First-principles data

| Formula | Space group | System | Functional | Remark | Result |
|---|---|---|---|---|---|
| ZnPd₂In | Fm3̄m | - | BEEF-vdW | - | calculated band gap 0.00 eV |
| Ti3Se2 | I4/mmm | on the lattice of Hf3Se2 | r2SCAN+rVV10 | - | mean nearest-neighbour distance 2.627 angstrom; average Ti-site bond length (first coordination sphere) 2.857 angstrom |
| PbTe₃ | P4/mmm | - | WC | without LO-TO splitting | highest-frequency Γ mode without LO–TO splitting 134 cm^-1 |
| Al₃ScO₆ | R3̄ | - | LDA | doubtful | m_h* (harmonic average over directions) 3.883 m0 |
| SrAg₂Se₂ | P3̄m1 | - | optB88-vdW | - | Debye temperature Θ_D from the average sound velocity 192.8 K |
| Mg₂Pt₃As | R3̄m | in the unit cell of Mg₂Ni₃As | PBEsol | - | D(E) averaged from about 0.2 eV below to about 0.2 eV above E_F 0.289 states/eV per atom |
| Al4N3P | P3m1 | - | MACE-MPA-0 (machine-learned potential) | - | lowest zone-centre optic mode frequency (negative when imaginary) 106.5 cm^-1 |
| SrMoF₆ | P312 | -0.8% biaxial strain parallel to (112̄0) | HSE06 | - | largest atomic spin magnetic moment 1.288 μ_B; energy difference ΔE with respect to the unstrained lattice 0.265 meV/atom; average in-plane stress (σ_xx + σ_yy)/2 (tensile > 0) -0.299 GPa |